RuPt12Pd3 in P4/mmm, neutral C interstitial, 32-atom cell, from the pure elements
functional: MS0
remark: doubtful: it includes the strain energy of another functional's geometry
ΔEf: 2.16 eV

(11-20)-oriented Au2 In1 Sb1 surface in R-3m, rhombohedral, film 4.2 angstroms in thickness
functional: DFT-HSE06
theoretical Eg: 0.00 eV